Computed values

| Formula | Symmetry | Functional | Result |
|---|---|---|---|
| Sr8TlIn2 intermetallic | C2/m | DFT-r2SCAN | volume magnetization μ_0M 0.025 T; spin polarization of the density of states at the Fermi level 90 % |
| CaCo3As2 | C2/m | DFT-r2SCAN | volume magnetization μ_0M 0.58 T; spin polarization of the density of states at the Fermi level -11 % |
| potassium strontium plutonium oxide (K2Sr2PuO6) | C2/m | r2SCAN+U | volume magnetization μ_0M 0.11 T |
| Mn3Ag2Sr4O8Se2 | I4/mmm | DFT-r2SCAN | volume magnetization μ_0M 0.46 T; spin polarization of the density of states at the Fermi level 100 % |
| cerium bismuth neptunium nitride (CeBiNpN2) | I4mm | DFT-r2SCAN | volume magnetization μ_0M 0.32 T; spin polarization of the density of states at the Fermi level 53 % |
| lanthanum gallium silicide (La2Ga2Si) | Cmcm | DFT-r2SCAN | volume magnetization μ_0M 0.048 T; spin polarization of the density of states at the Fermi level 17 % |
| niobium manganese boride (NbMnB4) | P6/mmm | DFT-r2SCAN | volume magnetization μ_0M 0.63 T; spin polarization of the density of states at the Fermi level -3 % |
| AgNpO5Se | P-1 | r2SCAN+U | volume magnetization μ_0M 0.20 T |
| rubidium potassium plutonium fluoride (Rb2KPuF6) | C2/m | DFT-r2SCAN | volume magnetization μ_0M 0.28 T |
| CoIr6B3 | P21/m | DFT-r2SCAN | volume magnetization μ_0M 0.23 T; spin polarization of the density of states at the Fermi level 8 % |
| Ba5MgGa2 intermetallic | I4/mcm | DFT-r2SCAN | volume magnetization μ_0M 0.027 T; spin polarization of the density of states at the Fermi level 6 % |
| barium scandium oxide (Ba4Sc3O10) | I4/mmm | DFT-r2SCAN | volume magnetization μ_0M 0.13 T; spin polarization of the density of states at the Fermi level -100 % |
| V3FePt6 intermetallic | P2_1/m | DFT-r2SCAN | volume magnetization μ_0M 0.028 T; spin polarization of the density of states at the Fermi level 20 % |
| barium strontium manganese bromide (BaSr2MnBr8) | P2/m | r2SCAN+U+rVV10 | volume magnetization μ_0M 0.14 T |
| sodium thallium plutonium iodide (Na2TlPuI6) | R3 | r2SCAN+rVV10 | volume magnetization μ_0M 0.14 T |
| Y2Fe15Al2 | R-3m | DFT-r2SCAN | volume magnetization μ_0M 1.61 T; spin polarization of the density of states at the Fermi level -41 % |
| cobalt silicide (Co5Si) | Cmmm | DFT-r2SCAN | volume magnetization μ_0M 1.52 T; spin polarization of the density of states at the Fermi level -59 % |
| rubidium potassium vanadium bromide (RbKV2Br8) | R-3 | r2SCAN+U+rVV10 | volume magnetization μ_0M 0.11 T |
| europium vanadium oxide (Eu2V2O7) | C2/m | DFT-r2SCAN | volume magnetization μ_0M 0.95 T; spin polarization of the density of states at the Fermi level 100 % |
| lithium copper bromide (Li3Cu2Br6) | R-3m | r2SCAN+rVV10 | volume magnetization μ_0M 0.050 T; spin polarization of the density of states at the Fermi level -100 % |
| potassium nickel palladium fluoride (K2Ni3PdF12) | R-3m | r2SCAN+U | volume magnetization μ_0M 0.087 T |
| FeNi2Rh9 | P4/mmm | DFT-r2SCAN | volume magnetization μ_0M 0.69 T; spin polarization of the density of states at the Fermi level -26 % |
| RuI2Cl2 | Cmmm | r2SCAN+rVV10 | volume magnetization μ_0M 0.063 T; spin polarization of the density of states at the Fermi level -74 % |
| LuCo3 intermetallic | R-3m | DFT-r2SCAN | volume magnetization μ_0M 0.88 T; spin polarization of the density of states at the Fermi level -63 % |
| strontium protactinium vanadium sulfide (Sr2PaVS6) | P2_1/c | DFT-r2SCAN | volume magnetization μ_0M 0.099 T |
| europium tin bromide (EuSn2Br6) | R-3m | r2SCAN+rVV10 | volume magnetization μ_0M 0.26 T; spin polarization of the density of states at the Fermi level 78 % |
| Sc2Mo | C2/m | DFT-r2SCAN | volume magnetization μ_0M 0.11 T; spin polarization of the density of states at the Fermi level 43 % |
| RbO8 | C2/m | r2SCAN+rVV10 | volume magnetization μ_0M 0.26 T; spin polarization of the density of states at the Fermi level -95 % |
| zirconium iron palladium arsenide (Zr3Fe2Pd2As4) | Pm | DFT-r2SCAN | volume magnetization μ_0M 0.25 T; spin polarization of the density of states at the Fermi level -48 % |
| ScFeSi2 | Cmce | DFT-r2SCAN | volume magnetization μ_0M 0.009 T; spin polarization of the density of states at the Fermi level -11 % |
| ReSr2O3N | Cmcm | DFT-r2SCAN | volume magnetization μ_0M 0.054 T; spin polarization of the density of states at the Fermi level -84 % |
| Rb3Sc2CrTe6 | C2/m | r2SCAN+rVV10 | volume magnetization μ_0M 0.089 T |